{"formula": "PtSeTe(11-20) slab", "sg": "P3m1", "case": "5.9 Å thick", "xc": "GGA-PBEsol", "surface energy [J/m²]": 0.86}
{"formula": "Nb2C(10-10) slab", "sg": "P-3m1", "case": "5.4 Å thick", "xc": "GGA-PBEsol", "surface energy [J/m²]": 3.34}
{"formula": "BaYAgSe3(110) slab", "sg": "Cmcm", "case": "12.1 Å thick", "xc": "r²SCAN", "surface energy [J/m²]": 0.62}
{"formula": "Hf5NbFe4", "sg": "P4/mmm", "case": "(110) surface, 8.8 Å film", "xc": "TM", "remark": "doubtful: it includes the strain energy of another functional's geometry", "surface energy [J/m²]": 2.65}
{"formula": "SnSe3(100) slab", "sg": "P21/m", "case": "5.6 Å thick", "xc": "HSE", "remark": "doubtful: it includes the strain energy of another functional's geometry", "surface energy [J/m²]": 0.04}
{"formula": "LaIrGe2Si(100) slab", "sg": "I4mm", "case": "8.8 Å thick", "xc": "SevenNet-0 (machine-learned potential)", "surface energy [J/m²]": 0.83}
{"formula": "CsRb4Br5", "sg": "Immm", "case": "(001) surface, 12.2 Å film", "xc": "LDA", "remark": "doubtful: it includes the strain energy of another functional's geometry", "surface energy [J/m²]": 0.26}
{"formula": "ZrIn2(001) slab", "sg": "I41/amd", "case": "20.3 Å thick", "xc": "LDA", "remark": "doubtful: it includes the strain energy of another functional's geometry", "surface energy [J/m²]": 1.30}
{"formula": "Mg4GaSn5(101) slab", "sg": "P4/mmm", "case": "9.9 Å thick", "xc": "r²SCAN+rVV10", "surface energy [J/m²]": 0.66}
{"formula": "ThCr2Si2-type BaRu2As2(101) slab", "sg": "I4/mmm", "case": "11.8 Å thick", "xc": "r²SCAN+rVV10", "remark": "doubtful: it includes the strain energy of another functional's geometry", "surface energy [J/m²]": 1.52}
{"formula": "CsAlTe2(100) slab", "sg": "C2/c", "case": "11.1 Å thick", "xc": "MS0", "remark": "doubtful: it includes the strain energy of another functional's geometry", "surface energy [J/m²]": 0.17}
{"formula": "Mg2ScPd2(10-11) slab", "sg": "P-3m1", "case": "12.7 Å thick", "xc": "r²SCAN+SOC", "remark": "doubtful: it includes the strain energy of another functional's geometry", "surface energy [J/m²]": 1.10}
{"formula": "MgSc2Fe(110) slab", "sg": "P4/mmm", "case": "8.8 Å thick", "xc": "LDA", "remark": "doubtful: it includes the strain energy of another functional's geometry", "surface energy [J/m²]": 1.54}
{"formula": "SrPt2InSb(100) slab", "sg": "P21/m", "case": "9.4 Å thick", "xc": "rev-vdW-DF2", "remark": "doubtful: it includes the strain energy of another functional's geometry", "surface energy [J/m²]": 0.81}
{"formula": "TiMoCu", "sg": "P4/nmm", "case": "(100) surface, 6.2 Å film", "xc": "r²SCAN+D3(BJ)", "surface energy [J/m²]": 3.30}
{"formula": "HfZrBiSb(11-20) slab", "sg": "P-3m1", "case": "10.3 Å thick", "xc": "GGA-PBEsol", "surface energy [J/m²]": 1.28}
{"formula": "Nb2Ni(101) slab", "sg": "I4/mcm", "case": "11.4 Å thick", "xc": "r²SCAN", "surface energy [J/m²]": 2.64}
{"formula": "WPt12(001) slab", "sg": "Im-3", "case": "7.4 Å thick", "xc": "r²SCAN", "surface energy [J/m²]": 1.86}
{"formula": "ordered RhAs0.5Sb0.5(001) slab", "sg": "P21/c", "case": "11.5 Å thick", "xc": "PET-OMat-S (machine-learned potential)", "surface energy [J/m²]": 1.22}
{"formula": "ordered LaP0.5As0.5(110) slab", "sg": "P4/mmm", "case": "12.1 Å thick", "xc": "WC", "remark": "doubtful: it includes the strain energy of another functional's geometry", "surface energy [J/m²]": 0.71}
{"formula": "Nb2RhCo(110) slab", "sg": "P4/mmm", "case": "5.9 Å thick", "xc": "r²SCAN+rVV10", "surface energy [J/m²]": 2.80}
{"formula": "Sr2MgAu(110) slab", "sg": "P4/mmm", "case": "8.1 Å thick", "xc": "r²SCAN", "surface energy [J/m²]": 0.53}
{"formula": "CaNi2P4(010) slab", "sg": "Fddd", "case": "4.6 Å thick", "xc": "HISS", "remark": "doubtful: it includes the strain energy of another functional's geometry", "surface energy [J/m²]": 0.96}
{"formula": "V5Cr4Zn(101) slab", "sg": "P4/mmm", "case": "11.4 Å thick", "xc": "LDA", "remark": "doubtful: it includes the strain energy of another functional's geometry", "surface energy [J/m²]": 3.30}
{"formula": "AgZnGaSe3(010) slab", "sg": "Cm", "case": "4.0 Å thick", "xc": "SevenNet-0 (machine-learned potential)", "surface energy [J/m²]": 0.18}
{"formula": "Ta2Si(100) slab", "sg": "I4/mcm", "case": "12.3 Å thick", "xc": "PET-OMAD-S (machine-learned potential)", "surface energy [J/m²]": 3.24}
{"formula": "ZrRhGa", "sg": "P-62m", "case": "(10-10) surface, 12.5 Å film", "xc": "PET-OMat-S (machine-learned potential)", "surface energy [J/m²]": 1.73}
{"formula": "Nb3N(001) slab", "sg": "Pnma", "case": "8.1 Å thick", "xc": "r²SCAN", "surface energy [J/m²]": 2.69}
{"formula": "YInV2O8(100) slab", "sg": "I-4m2", "case": "3.5 Å thick", "xc": "HISS", "remark": "doubtful: it includes the strain energy of another functional's geometry", "surface energy [J/m²]": 0.69}
{"formula": "ordered RbCl0.8I0.2(100) slab", "sg": "C2/m", "case": "13.6 Å thick", "xc": "HSE12s", "remark": "doubtful: it includes the strain energy of another functional's geometry", "surface energy [J/m²]": 0.22}
{"formula": "IrRh4Al5(110) slab", "sg": "P4/mmm", "case": "8.4 Å thick", "xc": "r²SCAN+D3(BJ)+SOC", "remark": "doubtful: it includes the strain energy of another functional's geometry", "surface energy [J/m²]": 2.50}
{"formula": "Ca3CuN2O(110) slab", "sg": "P4/mmm", "case": "12.3 Å thick", "xc": "BEEF-vdW", "remark": "doubtful: it includes the strain energy of another functional's geometry", "surface energy [J/m²]": 0.66}